Simulation summary

crystal & case & functional & result \\
\hline
Mg at the Al Σ3 (112)[1$\bar{1}$0] symmetric tilt GB (fcc) & optimal segregation site, A = 0.78 nm² per solute atom & r²SCAN & shortest Mg–Al interatomic distance involving the solute 2.84 Å; Bader charge of the Mg solute 1.53 e; Voronoi volume of the Mg solute 19.0 Å³ \\
magnesium atom in place of aluminum at the Σ5 [001](210) symmetric tilt grain boundary in L12 Al$_3$Sc & optimal segregation site, A = 1.12 nm² per solute atom & r²SCAN & shortest Mg–Al interatomic distance involving the solute 2.80 Å; shortest Mg–Sc interatomic distance involving the solute 2.99 Å; Voronoi volume of the Mg solute 18.2 Å³ \\